DFT results

r²SCAN+rVV10 gives Cs$_2$PdBr$_5$ [Cmcm] a formation enthalpy of -1.2 eV/atom.

r2SCAN meta-GGA gives NaMgCoH$_4$ [I4mm] a formation enthalpy of -0.2 eV/atom.

GGA-PBE predicts that Sc6ZrAs3 [P63mc] has a formation enthalpy of -0.9 eV/atom.

vdW-DF-cx gives 6R-lead diiodide a formation enthalpy of -0.6 eV/atom. Experimentally, PbI2 (trigonal, P-3m1) has a formation enthalpy of -175.5 kJ/mol, or -0.6063 eV/atom (298 K).

r2SCAN meta-GGA predicts that CaCoN [P2$_1$/c] has a formation enthalpy of -0.4 eV/atom.

r²SCAN0 gives RbLi4F5 [Cmcm] a formation enthalpy of -3.1 eV/atom.

r2SCAN meta-GGA predicts that tetragonal LiYO$_2$ has a formation enthalpy of -3.1 eV/atom.

HSE06 hybrid DFT predicts that Ba$_2$PtSn [Cmcm] has a formation enthalpy of -0.7 eV/atom.